La4PdAg3 in Pmm2 by SevenNet-l3i5 (machine-learned potential) -> K$_{0}$ 50 GPa
Au$_{3}$AlSbP in P2$_{1}$/m by PET-MAD-S 1.6 (machine-learned potential) -> K$_{0}$ 83 GPa
AgIrS2 in P-3m1 by DFT-LDA (remark: doubtful: it relaxed to a cell whose proportions differ from the given one's by over 8%) -> K$_{0}$ 132 GPa
CuCdZn$_{2}$O$_{4}$ in P3m1 by MACE-MPA-0 (machine-learned potential) -> K$_{0}$ 113 GPa
Cd$_{5}$HgSSe$_{5}$ in P3m1 by GGA-PBEsol -> K$_{0}$ 53 GPa
HgZn$_{5}$S$_{5}$Se in P3m1 by DFT-LDA -> K$_{0}$ 78 GPa
Ti4Co2AgIn4 in P2/m by SevenNet-l3i5 (machine-learned potential) -> K$_{0}$ 91 GPa
ZrSn$_{2}$S$_{6}$ in P-31m by rev-vdW-DF2 -> K$_{0}$ 32 GPa
ZrFeCoGa in F-43m by PET-OMat-S (machine-learned potential) -> K$_{0}$ 161 GPa
BaSrMnZn2As2O2 in I4mm by MACE-MPA-0 (machine-learned potential) -> K$_{0}$ 66 GPa
NaScTi2O6 in R3 by GGA-PBEsol -> K$_{0}$ 151 GPa
La$_{2}$Au$_{6}$Si in P-3m1 by r²SCAN -> K$_{0}$ 100 GPa
SrZrF$_{6}$ in Fm-3m by PET-OMat-S (machine-learned potential) -> K$_{0}$ 48 GPa
ordered ScTa$_{0.5}$Nb$_{0.5}$O$_{4}$ in P2 by MACE-MPA-0+D3(BJ) (machine-learned potential) -> K$_{0}$ 166 GPa
SrCaSiO$_{4}$ in Cmcm by MACE-MPA-0 (machine-learned potential) -> K$_{0}$ 132 GPa
Sc3CoPt2 in P4/mmm by MACE-MPA-0 (machine-learned potential) -> K$_{0}$ 132 GPa